DFT results

formula  case  theory  remark  result
CCH2CHC on CN-precovered Ru(0001) (2.0 CN/nm²)  1.02 nm² cell  rev-vdW-DF2  -  sum of net atomic Bader charges over the adsorbate -0.82 e; change in work function due to adsorption -0.49 eV; highest harmonic vibrational frequency of the adsorbate 3029 cm-1
acetylacetone (enol) adsorbed on Mo(110), with half a layer of O in threefold hollows (2×1)  coverage 0.89 per nm², intact  r2SCAN+rVV10  at best metastable, as a reacted form is lower in r2SCAN+rVV10  adsorbate charge state from Bader charge analysis (net charge, electron gain negative) 0.04 e; adsorbate-induced work function change -1.41 eV